First-principles data

r²SCAN run on Nb2CSe2 (P-3m1) finished: width of the energy window where the principal components of Re ε differ in sign = 0.00 eV, C* (CIE L*C*h) = 6, lightness in CIE L*a*b* colour space = 68, colour coordinate a* = 4, CIE 1976 colour parameter b* = -4, minimum plasma frequency over polarization directions = 0.88 eV
r²SCAN run on Pd2CsSi2 (I4/mmm) finished: width of the energy window where the principal components of Re ε differ in sign = 0.66 eV, C* (CIE L*C*h) = 14, lightness in CIE L*a*b* colour space = 76, colour coordinate a* = -11, CIE 1976 colour parameter b* = 8, minimum plasma frequency over polarization directions = 1.61 eV
r2SCAN+rVV10 run on Hg2Hf3B4 (P-3m1) finished: width of the energy window where the principal components of Re ε differ in sign = 0.00 eV, C* (CIE L*C*h) = 4, lightness in CIE L*a*b* colour space = 80, colour coordinate a* = 1, CIE 1976 colour parameter b* = 4, minimum plasma frequency over polarization directions = 2.42 eV
r²SCAN run on NbMoB3 (Cmcm) finished: width of the energy window where the principal components of Re ε differ in sign = 0.00 eV, C* (CIE L*C*h) = 10, lightness in CIE L*a*b* colour space = 83, colour coordinate a* = 2, CIE 1976 colour parameter b* = 10, integrated solar absorptance A_sol of an optically flat surface = 33 %